{"formula": "L12 NbCo3", "sg": "Pm-3m", "xc": "MS1", "volume [Å³/atom]": 11.6}